Q: What does PET-OMAD-S+D3(BJ) (machine-learned potential) give for Na2AuCuSe2 [C2/m] (remark: without LO-TO splitting)?
A: The ω_max(Γ) is 341 cm-1.

Q: What does MACE-MPA-0 (machine-learned potential) give for VCu₇Ge₂ [I4/mmm] (remark: without LO-TO splitting)?
A: The ω_max(Γ) is 222 cm-1.

Q: What does rVV10 give for TiMnSe₄ [C2/m] (remark: without LO-TO splitting)?
A: The ω_max(Γ) is 273 cm-1.

Task: estimate the r²SCAN result for NbVO₄ [Pmn2₁] (remark: without LO-TO splitting).
Answer: ω_max(Γ) 762 cm-1

Task: estimate the EAM (force field) result for Ti3Mo5 [Imm2] (remark: without LO-TO splitting).
Answer: ω_max(Γ) 315 cm-1

Q: What does PET-OMAD-S (machine-learned potential) give for V5Pd [C2/m] (remark: without LO-TO splitting)?
A: The ω_max(Γ) is 310 cm-1.

Task: estimate the PET-OMat-S (machine-learned potential) result for RbCrSe2 [R-3m] (remark: without LO-TO splitting).
Answer: ω_max(Γ) 248 cm-1

Q: What does AM05 give for LiLaTe₂ [R3̄m] (remark: without LO-TO splitting)?
A: The ω_max(Γ) is 210 cm-1.

Task: estimate the GGA-PBEsol result for RhIn₂ [Fm3̄m] (remark: without LO-TO splitting).
Answer: ω_max(Γ) 168 cm-1

Task: estimate the PET-OMat-S (machine-learned potential) result for MgScSi₆ [P4/mmm] (remark: without LO-TO splitting).
Answer: ω_max(Γ) 333 cm-1

Q: What does MACE-MPA-0 (machine-learned potential) give for BaYPt4 [F-43m] (remark: without LO-TO splitting)?
A: The ω_max(Γ) is 185 cm-1.

Q: What does GGA-PBEsol give for LiBa₂O₆Br [Fm3̄m] (remark: without LO-TO splitting)?
A: The ω_max(Γ) is 612 cm-1.